Na3SbO4 (P2/c) / GGA-PBE / D_calc 4.14 g/cm^3 / energy above the lowest-energy combination of other phases -90 meV/atom / atomization energy per atom 3.93 eV per atom
Na2MnBr2Cl2 (Cmmm) / r²SCAN / D_calc 3.05 g/cm^3 / energy above the lowest-energy combination of other phases -2 meV/atom / atomization energy per atom 3.25 eV per atom